[r2SCAN] Y3Al5O12 garnet, Mo_Al, at the 16a Wyckoff position with 6 O nearest neighbours, average distance 1.92 Å: nearest-neighbour distance d_NN of Mo (neighbour: O), charge +3 = 1.91 Å, off-centre displacement of the Mo atom at charge +3 = 0.00 Å, nearest-neighbour distance d_NN of Mo (neighbour: O), charge +2 = 1.95 Å, off-centre displacement of the Mo atom at charge +2 = 0.00 Å, nearest-neighbour distance d_NN of Mo (neighbour: O), charge +1 = 2.00 Å, off-centre displacement of the Mo atom at charge +1 = 0.00 Å
[r2SCAN] wurtzite beryllium monoxide [No. 186], Mo_Be: nearest-neighbour distance d_NN of Mo (neighbour: O), charge -1 = 2.06 Å, off-centre displacement of the Mo atom at charge -1 = 0.08 Å, nearest-neighbour distance d_NN of Mo (neighbour: O), charge -2 = 2.10 Å, off-centre displacement of the Mo atom at charge -2 = 0.46 Å, nearest-neighbour distance d_NN of Mo (neighbour: O), charge -3 = 2.10 Å, off-centre displacement of the Mo atom at charge -3 = 0.42 Å
[DD-RSH-CAM] cubic dysprosium sesquioxide, Mo_i: nearest-neighbour distance d_NN of Mo (neighbour: O), charge +6 = 1.88 Å, nearest-neighbour distance d_NN of Mo (neighbour: O), charge +5 = 1.87 Å, nearest-neighbour distance d_NN of Mo (neighbour: O), charge +4 = 1.99 Å, nearest-neighbour distance d_NN of Mo (neighbour: O), charge +3 = 2.11 Å, nearest-neighbour distance d_NN of Mo (neighbour: O), charge +2 = 2.17 Å, nearest-neighbour distance d_NN of Mo (neighbour: O), charge +1 = 2.24 Å
[r2SCAN] ferroelectric LiTaO3 [R3c], Mo on Ta's site: nearest-neighbour distance d_NN of Mo (neighbour: O), charge 0 = 1.82 Å, off-centre displacement of the Mo atom at charge 0 = 0.04 Å, nearest-neighbour distance d_NN of Mo (neighbour: O), charge -1 = 1.95 Å, off-centre displacement of the Mo atom at charge -1 = 0.05 Å, nearest-neighbour distance d_NN of Mo (neighbour: O), charge -2 = 2.05 Å, off-centre displacement of the Mo atom at charge -2 = 0.08 Å
[DD-RSH-CAM] B-ditantalum pentoxide, Mo_Ta: nearest-neighbour distance d_NN of Mo (neighbour: O), charge +1 = 1.70 Å, off-centre displacement of the Mo atom at charge +1 = 0.03 Å, nearest-neighbour distance d_NN of Mo (neighbour: O), charge 0 = 1.70 Å, off-centre displacement of the Mo atom at charge 0 = 0.05 Å, nearest-neighbour distance d_NN of Mo (neighbour: O), charge -1 = 1.84 Å, off-centre displacement of the Mo atom at charge -1 = 0.09 Å
[HSE06] Si2ON2 (disilicon dinitride oxide) [No. 36], Mo_Si: nearest-neighbour distance d_NN of Mo (neighbour: O), charge -1 = 1.96 Å, off-centre displacement of the Mo atom at charge -1 = 0.37 Å, nearest-neighbour distance d_NN of Mo (neighbour: O), charge -2 = 1.89 Å, off-centre displacement of the Mo atom at charge -2 = 0.53 Å, nearest-neighbour distance d_NN of Mo (neighbour: O), charge -3 = 1.70 Å, off-centre displacement of the Mo atom at charge -3 = 0.81 Å
[HSE06] rhombohedral YOF [R-3m], Mo on Y's site: nearest-neighbour distance d_NN of Mo (neighbour: O), charge +3 = 1.77 Å, off-centre displacement of the Mo atom at charge +3 = 0.27 Å, nearest-neighbour distance d_NN of Mo (neighbour: O), charge +2 = 1.81 Å, off-centre displacement of the Mo atom at charge +2 = 0.24 Å, nearest-neighbour distance d_NN of Mo (neighbour: O), charge +1 = 1.94 Å, off-centre displacement of the Mo atom at charge +1 = 0.20 Å
[HSE06] monoclinic hafnium(IV) oxide, Mo_i: nearest-neighbour distance d_NN of Mo (neighbour: O), charge +6 = 1.82 Å, nearest-neighbour distance d_NN of Mo (neighbour: O), charge +5 = 1.87 Å, nearest-neighbour distance d_NN of Mo (neighbour: O), charge +4 = 1.96 Å, nearest-neighbour distance d_NN of Mo (neighbour: O), charge +3 = 2.03 Å, nearest-neighbour distance d_NN of Mo (neighbour: O), charge +2 = 2.05 Å, nearest-neighbour distance d_NN of Mo (neighbour: O), charge +1 = 2.09 Å
[HSE06] alpha-aluminum(III) oxide, Mo_i: nearest-neighbour distance d_NN of Mo (neighbour: O), charge +6 = 1.75 Å, nearest-neighbour distance d_NN of Mo (neighbour: O), charge +2 = 2.07 Å, nearest-neighbour distance d_NN of Mo (neighbour: O), charge +1 = 2.11 Å, nearest-neighbour distance d_NN of Mo (neighbour: O), charge 0 = 2.17 Å, nearest-neighbour distance d_NN of Mo (neighbour: O), charge -2 = 2.16 Å
[DD-RSH-CAM] tetragonal lead(II) titanate [No. 99], Mo_Pb (remark: this charge state isn't settled): nearest-neighbour distance d_NN of Mo (neighbour: O), charge +4 = 1.64 Å, off-centre displacement of the Mo atom at charge +4 = 0.88 Å, nearest-neighbour distance d_NN of Mo (neighbour: O), charge +3 = 1.64 Å, off-centre displacement of the Mo atom at charge +3 = 0.79 Å, nearest-neighbour distance d_NN of Mo (neighbour: O), charge +2 = 1.95 Å, off-centre displacement of the Mo atom at charge +2 = 0.53 Å
[HSE06] magnesium aluminium oxide spinel [No. 227], Mo_Al: nearest-neighbour distance d_NN of Mo (neighbour: O), charge 0 = 2.08 Å, off-centre displacement of the Mo atom at charge 0 = 0.00 Å, nearest-neighbour distance d_NN of Mo (neighbour: O), charge -1 = 2.12 Å, off-centre displacement of the Mo atom at charge -1 = 0.00 Å
[HSE06] anatase TiO2 [I41/amd], interstitial Mo (remark: this charge state isn't settled): nearest-neighbour distance d_NN of Mo (neighbour: O), charge +6 = 1.75 Å, nearest-neighbour distance d_NN of Mo (neighbour: O), charge +5 = 1.75 Å, nearest-neighbour distance d_NN of Mo (neighbour: O), charge +4 = 1.88 Å, nearest-neighbour distance d_NN of Mo (neighbour: O), charge +3 = 1.89 Å, nearest-neighbour distance d_NN of Mo (neighbour: O), charge +2 = 1.95 Å
[DD-RSH-CAM] α-TeO2 [P41212], Mo on Te's site: nearest-neighbour distance d_NN of Mo (neighbour: O), charge +2 = 1.67 Å, off-centre displacement of the Mo atom at charge +2 = 0.13 Å, nearest-neighbour distance d_NN of Mo (neighbour: O), charge 0 = 1.65 Å, off-centre displacement of the Mo atom at charge 0 = 0.20 Å, nearest-neighbour distance d_NN of Mo (neighbour: O), charge -1 = 1.66 Å, off-centre displacement of the Mo atom at charge -1 = 0.17 Å
[r2SCAN] rutile SnO2 [P42/mnm], interstitial Mo (remark: the guest may have taken a host atom's site): nearest-neighbour distance d_NN of Mo (neighbour: O), charge +6 = 1.76 Å, nearest-neighbour distance d_NN of Mo (neighbour: O), charge +5 = 1.84 Å, nearest-neighbour distance d_NN of Mo (neighbour: O), charge +4 = 1.89 Å
[HSE06] Pb2ZrTiO6 (lead zirconate titanate 50/50) [No. 160], Mo_Ti: nearest-neighbour distance d_NN of Mo (neighbour: O), charge -1 = 2.08 Å, off-centre displacement of the Mo atom at charge -1 = 0.13 Å, nearest-neighbour distance d_NN of Mo (neighbour: O), charge -2 = 2.06 Å, off-centre displacement of the Mo atom at charge -2 = 0.12 Å
[HSE06] B-Nb2O5 [C2/c], interstitial Mo: nearest-neighbour distance d_NN of Mo (neighbour: O), charge +6 = 1.76 Å, nearest-neighbour distance d_NN of Mo (neighbour: O), charge +3 = 2.03 Å, nearest-neighbour distance d_NN of Mo (neighbour: O), charge +1 = 2.03 Å, nearest-neighbour distance d_NN of Mo (neighbour: O), charge 0 = 2.08 Å